DFT results

## Sr₂AlTaO₆ (strontium aluminum tantalate) (P4/mmm)
mBJ results
calculated lowest direct band-gap energy E_dir: 2.886 eV

## C1 Ge1 Zr2 (R3m), lattice parameters set to Ti₂GeC values
r2SCAN-L results
mean density of states in a window of roughly ±0.2 eV centred on EF: 0.384 states/eV per atom
average band velocity magnitude at EF: 5.351 10⁵ m/s

## Pt9Al2Ga (P-3m1)
PBEsol results
remark: without LO-TO splitting
ω_max(Γ): 245 1/cm

## Be1 Se3 Zn2 (Imm2), lattice parameters set to BeZn₂S₃ values
BLYP+U results
ε(0): 8.6

## B2Al4AsSb5 (P3m1), +6.75% shear strain between [0001] and [1-100]
BLYP results
E(ε) − E(0): 11.81 meV/atom
shearing stress (τ): 2.063 GPa

## Ga5 In1 Se3 Te3 (Cm), +2% [010] uniaxial strain
r2SCAN+D3(BJ) results
remark: without LO-TO splitting
ω_max(Γ): 291 1/cm

## Ag1 Cd1 H6 Ir1 (F-43m)
PET-MAD-S 1.6 (machine-learned potential) results
VRH shear modulus G: 20.28 GPa
Young's modulus E in the Hill approximation: 56.18 GPa
second-order elastic constant C11: 110.8 GPa
second-order elastic constant C12: 66.86 GPa
second-order elastic constant C44: 19.22 GPa
ν_VRH: 0.385

## Pt2 Se6 Ti1 (P-3m1), under 4 GPa pressure
r2SCAN+D3(BJ) results
length of lattice vector a: 3.646 Å
lattice constant c: 15.52 Å
ρ: 8.475 g/cm3
mean distance to the closest neighbouring atom: 2.508 Å
minimum first-shell distance around Se: 2.480 Å
maximum first-shell bond length around selenium: 2.560 Å

## TiNbNi8Ga2 (P-1)
PBEsol results
transverse acoustic velocity vT in polycrystalline form: 2.796 km s⁻¹
Debye temperature (elastic): 410.7 K

## Nb1 W1 (Cmmm), under 2.5 GPa pressure
r²SCAN results
length of lattice vector a: 3.206 Å
unit-cell edge length b: 4.543 Å
lattice constant c: 4.554 Å
ρ: 13.86 g/cm3
mean distance to the closest neighbouring atom: 2.780 Å
minimum first-shell distance around Nb: 2.780 Å

## Cu1 Ni2 Pd1 Sc4 (R-3m), ε_biax = -0.5% in the (10-10) plane
HSE06 results
volume per atom: 16.6 Å³/atom

## Bi2Sn2O7 (C2/m)
r2SCAN+D3(BJ)-ATM results
electron effective mass m*: 0.58 m_e

## BaMnSO (P21/m)
AM05 results
remark: doubtful: it includes the strain energy of another functional's geometry
ΔHf: -1.87 eV per atom

## Mg3 O4 Zn1 (C2/m), under 3 GPa pressure
WC results
calculated lowest direct band-gap energy E_dir: 3.845 eV

## Ca1 Mo1 N2 (P6₃/mmc)
PBEsol results
VRH shear modulus G: 162.7 GPa
Young's modulus E in the Hill approximation: 397.3 GPa
second-order elastic constant C11: 442.0 GPa
second-order elastic constant C12: 153.5 GPa
second-order elastic constant C13: 111.1 GPa
second-order elastic constant C33: 503.2 GPa

## Br2 Cl4 In1 Li1 Rb2 (P-1)
MACE-MPA-0 (machine-learned potential) results
VRH shear modulus G: 4.77 GPa
Young's modulus E in the Hill approximation: 12.23 GPa
ν_VRH: 0.281
longitudinal sound speed in the polycrystalline material: 2.229 km s⁻¹
transverse acoustic velocity vT in polycrystalline form: 1.231 km s⁻¹
Debye temperature (elastic): 129.5 K